DFT results

Q: What does LAK with a full core hole on r2SCAN geometries give for an O atom (of a hydroxyl; neighbours Zn at 2.11 Å (which has 4 O), In at 2.24 Å (5 O), Zn at 2.25 Å (4 O); H at 0.975 Å; 0.98 Å from the defect) at interstitial H (charge +1; as a hydroxyl; nearest metals Zn at 2.4 Å, Zn at 2.4 Å, Ga at 2.7 Å, In at 2.9 Å and Zn at 3.4 Å) in reduced-density amorphous InGaZnO4 (ρ = 4.75 g cm⁻³) (remark: such values missed their lab check; a learned potential made the glass)?
A: The shift of the onset of the O K-edge absorption (relative to the same atom without the defect) is 2.04 eV and the shift of the centroid of the O K-edge absorption (relative to the same atom without the defect) is 0.60 eV.